Simulation summary

- free pair of neutral bromine and tin atoms, lowest state found, φ defined by V(r) = (Z_1Z_2e²/4πε_0r)φ(r): scalar-relativistic r²SCAN (remark: not checked against measurements) screening function at an interatomic distance of 0.7 Å 0.0242, screening function at an interatomic distance of 0.8 Å 0.0169, screening function at an interatomic distance of 0.9 Å 0.0116, screening function at an interatomic distance of 1 Å 0.00810, screening function at an interatomic distance of 1.1 Å 0.00575, screening function at an interatomic distance of 1.2 Å 0.00413
- amorphous InGaZnO4 of low density (4.75 g/cm³), O atom (of those within 4 Å) whose 1s level changes most at an O vacancy holding one H (charge -1; with two electrons trapped on metals): r2SCAN (remark: such values missed their lab check; a learned potential made the glass; some sites may ionize in a larger cell; some sites aren't minima in HSE06; some sites include a lasting rearrangement of the glass; most sites are probably less stable than at charge +1) mean absolute ¹⁷O NQCC (C_Q) of 24 oxygen sites 4.24 MHz, minimum magnitude of the ¹⁷O quadrupolar coupling constant C_Q over 24 sites 2.03 MHz, max abs(C_Q) of ¹⁷O over 24 sites 6.56 MHz, 1σ width of the distribution of oxygen-17 quadrupolar coupling (C_Q) magnitudes over 24 sites 1.30 MHz, site-averaged magnitude of C_Q for ¹⁷O coordinated to 1 Ga and 2 Zn (3 sites) 4.89 MHz, site-averaged magnitude of C_Q for ¹⁷O coordinated to 2 In and 1 Zn (3 sites) 4.94 MHz